Simulation summary

Task: estimate the RPBE//rev-vdW-DF2 result for the conversion of adsorbed HCOOH to adsorbed COOH plus adsorbed hydrogen on Ru(10-15) covered beforehand by 0.6 p-cymene per nm² (1.69 nm² cell, cymene: p-cymene) (remark: the search may have missed a lower arrangement of the layer).
Answer: reverse activation barrier from the separately adsorbed products 0.92 eV